DFT results

Compound & System & Method & Result \\
\hline
second reaction intermediate of Hf-O bond breaking in the wet etching of HfO2 by aqueous HF2⁻ (cluster model Hf(OH)3-OHf(OH)3) & 6 further explicit waters, etchant at 1 mol/L, a path on which the metal first binds the new group; at this point: with the bond whole and a new group other than water on the metal & ωB97M-V/SMD//B3LYP-D4 & Hf-O Wiberg bond order (bond to the leaving group) 0.49; intrinsic atomic orbital charge on the central Hf 1.79 e; intrinsic atomic orbital charge on the leaving O -0.81 e \\
the third transition state in the aqueous cleavage of the Hf-O bond of Hf(OSiH3)2(OH)-OSiH3 (a cluster model of a silicate of Hf) by HF with H3O⁺ & 3 further explicit waters, etchant at 1 mol/L, its parts already together, a path on which the metal first binds the new group; at this point: Hf-O breaks & ωB97M-V/SMD//B3LYP-D4 & Hf-O Wiberg bond order (bond to the leaving group) 0.09; intrinsic atomic orbital charge on the central Hf 1.78 e; intrinsic atomic orbital charge on the leaving O -0.88 e \\
intermediate species in Hf–O bond rupture via HF attack on Hf(OH)3-OHf(OH)3 (a molecular model of HfO2) in aqueous medium & 6 further explicit waters, etchant at 1 mol/L, a path on which the metal first binds the new group; at this point: with the bond whole and a new group other than water on the metal & ωB97M-V/SMD//B3LYP-D4 & Hf-O Wiberg bond order (bond to the leaving group) 0.48; intrinsic atomic orbital charge on the central Hf 1.78 e; intrinsic atomic orbital charge on the leaving O -0.81 e; Hf-F Wiberg bond order (new bond) 0.67 \\
the first transition state in the aqueous cleavage of the Hf-N bond of Hf(OH)3-NHHf(OH)3 (a cluster model of the oxidised surface of a nitride of Hf) by H3PO4 & 3 further explicit waters, etchant at 1 mol/L, a path on which the metal first binds the new group; at this point: Hf-O forms & ωB97M-V/SMD//B3LYP-D4 & Hf-O Wiberg bond order (forming bond) 0.06 \\